DFT results

| compound | symmetry | case | theory | remark | result | observed |
|---|---|---|---|---|---|---|
| MAX-phase Ti2GaC | - | - | DFT (r2SCAN) | - | density of states within about 0.4 eV of the Fermi level 0.355 states/eV per atom | - |
| C2 Co1 Pu1(010) slab | #38 | 11.2 Å film | DFT (PBEsol) | doubtful | density of states within about 0.2 eV of the Fermi level 1.813 states/eV per atom; spin polarisation near the Fermi level 89.51 %; largest spin moment on one atom 4.561 μB | - |
| KLiRhF6 | P312 | (11-20) surface, 10.5 Å film | DFT (PBEsol) | - | work function 6.8 eV | - |
| Nb4 Se8 Sn1(001) slab | #216 | 10.5 Å film | hybrid DFT (HSE06) | - | electron affinity 4.5 eV | - |
| BeTlCl3 | C2/m | - | DFT (r2SCAN) | - | hole mass (harmonic mean over directions) 1.695 m_e | - |
| P3 S4 Sc8 | #12 | neutral vacant Sc site (next to 3 P and 3 S), 30-atom cell | r2SCAN+rVV10 | - | density of states within about 0.4 eV of the Fermi level 0.374 states/eV per atom | - |
| Ca1 Ir4 Si4 Zr1 | #123 | Pt-on-Ir substitution, 1 in 12 | rev-vdW-DF2 | doubtful: it includes the strain energy of another functional's geometry | substitution energy 0.1 eV | - |
| Ir8 Mg5 Nb2 Pb1 | #123 | far pair | mBEEF | doubtful: the average over energy may be far from the value at the Fermi level itself, and can even change the other way | density of states within about 0.4 eV of the Fermi level 0.386 states/eV per atom | - |
| Ag2 B2 S1 Se3(100) slab | #5 | 13.5 Å film | DFT (r2SCAN) | - | surface energy 0.5 J/m2 | - |
| U2N3 | P-3m1 | (10-11) surface, 8.3 Å film | DFT (r2SCAN) | - | net moment 0.6 μB/atom | - |
| Co1 Pd2 Sc4 Zn1(10-10) slab | #166 | 4.0 Å film | PET-OMat-S (machine-learned potential) | - | surface energy 1.3 J/m2 | - |
| Ga2 S1 Se1 | #164 | 2D sheet, 3 layers | PBEsol+D3(BJ) | doubtful | ionization energy 5.4 eV | - |
| As4 Cd4 Ge3 P4 Si1 | #1 | - | DFT (r2SCAN) | - | mean electron mass 0.07 m_e | - |
| Pd3 Ti2 | #12 | In-on-Ti substitution, 1 in 12 | DFT (PBEsol) | - | lattice constant a 4.666 Å; lattice constant b 14.17 Å; lattice constant c 4.596 Å; mean distance from the doped site to its 12 nearest neighbours 2.875 Å; change in volume per atom 0.858 % | - |
| Zn2SiO4 | I-42d | In substituting for Si, 1 in 4 | DFT (r2SCAN) | - | calculated widest gap near the Fermi level 2.675 eV; calculated gap between filled and empty levels 0.000 eV | undoped Zn2SiO4 (willemite, R-3): band gap = 5.4 eV |
| Fe2 Pt2 V1 | - | (001)-oriented film, about 8 Å thick ({110} on the underlying tetragonal axes) | vdW-DF-C09 | doubtful | net moment 0.9 μB/atom | - |
| As1 In5 P4(100) slab | #82 | 18.7 Å film | AM05 | - | calculated band gap 0.9 eV | - |
| Ba5 In1 Pt2 | #69 | - | r2SCAN+rVV10 | - | density of states within about 0.4 eV of the Fermi level 0.703 states/eV per atom | - |
| MnAl | Pm-3m | Au substituting for Mn, 1 in 16 | r2SCAN-L | - | density of states within about 0.4 eV of the Fermi level 0.708 states/eV per atom; spin polarisation near the Fermi level -30.66 %; net spin moment of the cell 43.69 μB; largest spin moment on one atom 3.124 μB | - |
| Ag1 Cl3 Cs1 | #139 | neutral Ag antisite on the Cl site (5-fold site), 40-atom cell, from the pure elements | AM05 | doubtful: it includes the strain energy of another functional's geometry | defect formation energy 1.5 eV | - |
| C49 titanium disilicide(110) slab | - | 6.8 Å film | HSE12s | - | work function 3.3 eV | TiSi2 (Fddd): work function = 3.95 eV |
| silver zinc phosphate(100) slab | #82 | 7.7 Å film | DFT-LDA | - | calculated band gap 2.0 eV | - |
| As3 Au5 Ba2 | #21 | - | DFT (PBEsol) | - | density of states within about 0.4 eV of the Fermi level 0.330 states/eV per atom | - |
| As1 C1 Ti2(11-20) slab | #166 | 9.5 Å film | DFT-LDA | - | work function 4.4 eV | - |